| compound | symmetry | case | theory | remark | net unpaired spin inside the atomic Voronoi polyhedron [electrons] |
|---|---|---|---|---|---|
| monoclinic HfO2 | P21/c | Si on the Hf site complexed with Ta on the Hf site, charge 0, spin 1/2, about C1 symmetry, nucleus: Si with 3 O at 1.67 to 1.70 Å, part of the defect and with the most spin | DD-PBE0 on HSE06 geometries | - | 0.601 |
| 4H-SiC | - | vanadium on the Si site complexed with a missing Si atom, 4H polytype, charge -2, spin 1/2, on the hexagonal site of Si and the quasi-cubic site of Si, about C1 symmetry, nucleus: Si with 4 C at 1.82 to 1.91 Å, 1.82 Å from the atom with the most spin | r²SCAN on HSE06 geometries | the ground state is unsure | 0.004 |